First-principles data

When a surface Mo atom (bonded to O and 10 Mo, and to O and C of the adsorbate; 1.2 Å below the adsorbate-free surface's top heavy atom; one of 2 alike) beside intact adsorbed tricarbonyl(1,3-cyclohexadiene)ruthenium on (110) surface of molybdenum with a 2×1 superstructure of oxygen in threefold hollows at half-monolayer coverage (adsorption density 0.89 nm⁻²) is calculated with PBEsol ΔSCF on r2SCAN+rVV10 geometries (remark: its lab check passed, but had no case like this; at best metastable, as a reacted form is lower), the BE(Mo 3d5/2) relative to the Fermi edge with single-line experimental calibration is 228.14 eV and the Mo 3d5/2 CLS relative to the substrate component is 0.24 eV.
We ran r2SCAN ΔSCF on r2SCAN+rVV10 geometries on a Mo atom (in Cl2MoO; bonded to O and 2 Cl, and to 2 Co of the surface) of the adsorbed product of the step MoO2Cl2 → MoOCl2* + O* on bare Co(0001) (coverage 1.19 per nm²) (remark: its lab check passed, but had no case like this; its calibration, in a metal, may not carry over; the product may have lower forms; about the mean of a spin-split line; less sure for a transition metal in a compound) and found that its BE(Mo 3d5/2) relative to the Fermi edge with single-line experimental calibration is 228.88 eV.